Simulation summary

[r2SCAN shifted to the HSE06 gap] AuSbF6 (Fm-3m): static index of refraction (electronic only) = 1.52, electronic dielectric constant = 2.30, real part of the complex refractive index at 589 nm = 1.61, direct-transition absorption onset at α = 1 × 10⁴ cm⁻¹ = 2.29 eV, calculated absorption onset energy minus bandgap = 0.22 eV, direct-transition absorption onset at α = 10 × 10⁴ cm⁻¹ = 4.79 eV
[r²SCAN] Ir5Fe (P2/m): NN Fe–Ir separation = 2.67 Å, Ir–Ir nearest-neighbor distance = 2.68 Å